Computed values

sapphire (alumina), Fe at an interstitial site, charge +1, spin 3/2, about Ci symmetry, nucleus: Al with 6 O at 1.84 to 2.03 Å and 1 Fe at 2.19 Å, 2.19 Å from the atom with the most spin, mean of 2 alike / r2SCAN on HSE06 geometries (remark: the isotropic part lacks core polarization) / isotropic ²⁷Al HFCC -23.9 MHz / b(²⁷Al) = (A∥ − A_iso)/2 0.76 MHz